PBEsol run on Ag5Mg3 intermetallic [No. 12] finished: average volume per atom = 17 A^3/atom
PBEsol run on Cd3Mg2STe4 [No. 8] finished: B0 = 42 GPa
HSE06 run on Li4Zn3 intermetallic [No. 191] (remark: doubtful: it includes the strain energy of another functional's geometry) finished: E_form = -0.1 eV/atom
PBEsol run on copper nickel molybdenum oxide (Cu2NiMoO6) [No. 146], using the Mn2NiMoO6 cell parameters finished: mean distance to the closest neighbouring atom = 1.909 Å, mean distance between the copper site and the 6 closest atoms = 2.037 Å
HLE17 run on GeHf2Si2W [No. 65] finished: computed band gap Eg = 0.0 eV
G0W0+BSE run on CFSr [No. 12], -4.5% (001) biaxial strain, out-of-plane dimension fixed finished: Eb^exc of the direct-exciton ground state = 1.356 eV, lowest dipole-allowed exciton energy = 5.654 eV, RI at 589 nm (incl. excitons) = 1.715
PBEsol run on cadmium mercury zinc sulfide (Cd2HgZnS4) [No. 6], -3% (001) biaxial strain finished: mh* (harmonic average over directions) = 0.262 m0, E(ε) − E(0) = 12.23 meV per atom, direction-averaged in-plane stress σip (positive for tension) = -2.652 GPa
TPSS run on Nb3W4Mo [P4/mmm], -3% uniaxial strain along [110] finished: computed band gap Eg = 0.0 eV